| crystal | symmetry | system | method | remark | defect formation enthalpy ΔHf [eV] |
|---|---|---|---|---|---|
| Ni5 Pt7 | P2/m | neutral nickel vacancy defect (VNi) (next to 6 Ni and 6 Pt), 24-atom cell, Pt-rich | r2SCAN | - | 1.19 |
| Si3C | P-3m1 | neutral C vacancy, 32-atom cell, Si-rich | LAK | doubtful: it includes the strain energy of another functional's geometry | 1.20 |
| C2 Nb1 Si1 | Pmn21 | neutral niobium vacancy defect (VNb), 32-atom cell, from the pure elements | r2SCAN | - | 2.48 |
| F6 Hg1 Mn1 | R-3 | neutral manganese vacancy defect (VMn), 32-atom cell, from the pure elements | PBEsol | doubtful | 12.59 |
| D022 niobium trialuminide | - | neutral aluminum-on-niobium antisite defect (AlNb), 36-atom cell, Nb-rich | r2SCAN | - | 4.05 |
| ordered ScRu2Ga0.5Al0.5 | P4/mmm | neutral scandium vacancy defect (VSc) (site 2 of 2), 32-atom cell, from the pure elements | HSE06 | doubtful: it includes the strain energy of another functional's geometry | 2.11 |
| Mo3 S7 Ta1 Te1 | P3m1 | neutral interstitial tantalum (Ta(i)), 36-atom cell, from the pure elements | r2SCAN+rVV10 | - | 1.64 |
| ordered Sc0.375Ga0.125Al0.5N | Cm | neutral copper interstitial defect (Cu(i)), 32-atom cell, from the pure elements | MS1 | doubtful: it includes the strain energy of another functional's geometry | 5.25 |
| ordered CsCl0.25I0.75 | Cmmm | neutral interstitial chlorine (Cl(i)), 32-atom cell, from the pure elements | r2SCAN | - | 0.17 |
| Au1 Cr1 Se4 | P2/m | neutral gold vacancy defect (VAu), 24-atom cell, from the pure elements | SevenNet-0 (machine-learned potential) | - | 0.84 |
| Bi1 Co2 Mg1 O6 | R3 | neutral bismuth vacancy defect (VBi), 40-atom cell, from the pure elements | MS-PBEl | doubtful: it includes the strain energy of another functional's geometry | 3.81 |
| Ge1 Nb1 Si3 Ti3 | Pm | neutral silicon vacancy defect (VSi) (site 2 of 3), 32-atom cell, from the pure elements | r2SCAN+D3(BJ) | - | 2.32 |
| Al2 Ga1 Y8 | P-1 | neutral yttrium vacancy defect (VY) (next to 3 Al, 1 Ga and 7 Y), 33-atom cell, from the pure elements | HSE06 | doubtful: it includes the strain energy of another functional's geometry | 1.22 |
| β-silver cadmium iodide | I-42m | neutral iodine vacancy defect (VI), 35-atom cell, from the pure elements | r2SCAN | - | 3.05 |
| La2 O2 Sn3 Y4 | I4/mmm | neutral oxygen vacancy defect (VO), 33-atom cell, from the pure elements | PBEsol | - | 6.64 |
| AlB2-type BaGa2 | - | neutral hydrogen interstitial defect (H(i)), 24-atom cell, Ba-rich | r2SCAN+SOC | - | -0.31 |
| ordered In0.2Ga0.8P0.8As0.2 | R3m | neutral phosphorus-on-gallium antisite defect (PGa) (site 4 of 4), 30-atom cell, from the pure elements | MACE-MPA-0 (machine-learned potential) | - | 2.22 |
| ordered Ga0.875Al0.125As0.875Sb0.125 | R3m | neutral antimony-on-arsenic antisite defect (SbAs) (site 3 of 7), 48-atom cell, from the pure elements | mBEEF | doubtful: it includes the strain energy of another functional's geometry | 0.90 |
| ZnBi2F12 | - | neutral F vacancy (site 3 of 6) in a sheet, 30-atom cell, from the pure elements | r2SCAN | doubtful: it includes the strain energy of another functional's geometry | 2.13 |
| Ni5Cu4 | I4/mmm | neutral Cu vacancy, 27-atom cell, Ni-rich | PBEsol | - | 1.73 |
| Cr5 Na1 Se8 | C2/m | neutral selenium vacancy defect (VSe) (site 4 of 4), 28-atom cell, from the pure elements | SCAN+rVV10 | doubtful: it includes the strain energy of another functional's geometry | 2.50 |
| Al2 C4 W3 Zr3 | P3m1 | neutral tungsten-on-zirconium antisite defect (WZr) (site 3 of 3), 48-atom cell, from the pure elements | PET-MAD-S 1.6 (machine-learned potential) | - | 3.01 |
| ordered NbAs0.25P0.75 | Pc | neutral phosphorus-on-arsenic antisite defect (PAs), 32-atom cell, from the pure elements | r2SCAN | - | -0.68 |
| Mn1 Nb6 Rh1 | Pm-3 | neutral rhodium-on-niobium antisite defect (RhNb), 32-atom cell, from the pure elements | r2SCAN | doubtful: the cells may be in different spin or electronic states, so their differences needn't come from the stated change | -2.22 |